Simulation summary

1. fragmentation of gaseous SbO(OH) into SbO and OH⁻ upon electron capture: B2GP-PLYP-D3(BJ)//ωB97X-D3(BJ) (remark: not checked against measurements) 0 K thermochemical threshold energy 1.88 eV
2. interstitial H at the coincidence interface of Si-terminated CoSi2(111) with two sheets of graphene, interfacial area of 1.10 nm² per solute, 3:7 surface-cell matching, rotated 10.9°, strains of 0.1% and 0.1% applied to the graphene: r2SCAN+rVV10 (remark: the same calculation in r2SCAN missed its lab check; an idealized interface, with no sites tried inside the graphene) solute-induced change in the work of separation per solute atom in the Rice-Wang model, solute on the CoSi2 side after fracture (negative = embrittling) 0.01 eV, change in ideal work of separation per unit area on solute segregation, solute remaining on the CoSi2 surface 0.00 J m⁻²
3. dried non-crystalline SiO2 with strained, surface-exposed Si and free OH at an areal density of 1.4 nm⁻², N atom (in C9H24N3Zr; bonded to 2 C and Zr, and to Si of the surface) of reacted Zr(NEtMe)4 (split into C9H24N3Zr (on O and Si) and C3H8N (on Si)), adsorbate coverage of 0.69 per nm²: HSE06 ΔSCF on r2SCAN+rVV10 geometries (remark: its lab check passed, but had no case like this; one small patch, and a learned potential made the glass; the surface is metastable, as it has a lower form; other products may be lower) BE(N 1s) relative to E_vac of the surface prior to adsorption (single-line experimental calibration) 404.77 eV
4. β-Ga2O3, As_Ga center, octahedral Ga site, neutral charge state, defect concentration 1 × 10²⁰ cm⁻³: r2SCAN + T-matrix and Boltzmann transport (remark: this method missed its lab check; the longest shear waves are probably too slow) average phonon-defect relaxation rate 1/τ at 1 THz, mass mismatch only 0.00045 ns⁻¹
5. Mo (110), bare, reaction [C5H14NSi]* + Ru(EtCp)2 → EtCp* + [C5H14NSi]Ru(EtCp)* (Ru(EtCp)2 = bis(ethylcyclopentadienyl)ruthenium) at a full inhibitor layer of (dimethylamino)trimethylsilane (bound by SiMe3(NMe2) → SiC5H14N* + ½ H2; 2.0 per nm²), at a gas pressure of 10 Pa, in a 1.54 nm² simulation cell: transition-state theory on rev-vdW-DF2//r2SCAN+rVV10 (remark: not checked against measurements; from a constrained structure, not a true saddle; with estimated vibrations) log10(k/s⁻¹) from the adsorbed state at 250 °C -27.7
6. InSb [F-43m], tensile axis ∥ [111], all other σ_ij = 0: r²SCAN ΔV/V_0 at 1% tensile strain 0.6 %, ΔV/V_0 at 2.5% tensile strain 1.4 %, ΔV/V_0 at 5% tensile strain 2.9 %, ΔV/V_0 at 7.5% tensile strain 4.6 %, ΔV/V_0 at 10% tensile strain 6.4 %, ΔV/V_0 at 12.5% tensile strain 8.2 %
7. sapphire (Al2O3), Na_i center, charge state +1, free-carrier scattering neglected, defect concentration 1 × 10²⁰ cm⁻³, directionally averaged: r2SCAN + T-matrix and Boltzmann transport (remark: this method missed its lab check on dopants that give free carriers; the defect's scattering is probably a little low) decrease in the lattice contribution to the thermal conductivity at 300 K 14 %, thermal resistivity increment ΔW (300 K) 4.0 m K/kW
8. amorphous Hf2Si2O5N2, reaction Si-N + HF → Si-F + H-N of one molecule with one Si-N bond, at one 1.68 Å bond picked as typical, with the attacked Si bonded to 3 O and 1 N, and the leaving N to 2 Si and 1 Hf at angles of 117° and 121° to the bond: PBE0-D3(BJ) on r2SCAN+rVV10 geometries (remark: the same calculation in r2SCAN+rVV10 missed its lab check on reaction energies; a learned potential made the glass; other bonds change too; the search is unsure in glasses with a metal; the molecule splits at another bond first) energy change on reaction, starting from the free gas and the gas-free glass (negative when favoured) -0.54 eV
9. SiHBr on the Si-terminated C49-TiSi2(021) surface (a < c < b): rev-vdW-DF2 (remark: some starts fell apart, so it may be short-lived) shortest Si(adsorbate)–Si(surface) bond length 2.39 Å, internal Si-H bond length of the adsorbate 1.50 Å, internal Si-Br bond length of the adsorbate 2.28 Å
10. amorphous In-Ga-Zn-O (In:Ga:Zn = 3:2:1), O atom (bonded to 2 In, 1 Ga and 1 Zn; 2.43 Å from the defect) at an O vacancy (charge +2; the missing O was bonded to 3 In and 1 Ga; nearest metals Ga at 2.1 Å, In at 2.3 Å, In at 2.4 Å, In at 2.8 Å and Zn at 2.9 Å): r²SCAN (remark: such values missed their lab check; a learned potential made the glass; includes a lasting rearrangement of the glass; the sign means little, as η is near 1) ¹⁷O quadrupole coupling constant (C_Q) 2.99 MHz, EFG tensor asymmetry 0.97
11. HfO2/SiO2 bilayer on (001)-oriented Si0.75Ge0.25 epitaxially strained to the Si lattice, O atom (bonded to 2 Si at 1.60 to 1.68 Å with an angle of 147°; 2.6 Å from the defect's centre; at the Si0.75Ge0.25/SiO2 interface at the channel's upper face) at interstitial H (charge +1; 0.9 Å into the Si0.75Ge0.25 from the Si0.75Ge0.25/SiO2 interface at the channel's upper face) in a stack: HSE06 (remark: one small model of the interface; the alloy is an ordered stand-in) ground-state intrinsic atomic orbital charge q_IAO of O -0.88 e
12. single Ta adatom on clean TiN(100), before reaction with the surface: PBEsol (remark: the same calculation in r2SCAN+rVV10 missed its lab check) adatom binding energy E_b, free-atom reference (positive = bound) 4.73 eV